Formula, Space group, Case, Method, Remark, Highest-frequency Γ mode without LO–TO splitting [cm^-1]
Sr2CAs2ClBr, No. 8, -1% axial strain in the [010] direction, HSE06, without LO-TO splitting, 1117
ZnSnF6, R-3, -, PBEsol, without LO-TO splitting, 596
MgAs2, No. 33, -, PBEsol, without LO-TO splitting, 308
SiS, No. 36, -, HSE06+D3(BJ), without LO-TO splitting, 618
ZnAg5, No. 123, -, LDA, without LO-TO splitting, 208
hexagonal ZrO, -, -0.8% axial strain in the [1-100] direction, HSE06, without LO-TO splitting, 542
Ruddlesden-Popper Sr3Fe2O6, -, -, r²SCAN, not the ground state; without LO-TO splitting, 618
MgCdSeS, No. 25, -0.75% (001) biaxial strain, r²SCAN, without LO-TO splitting, 278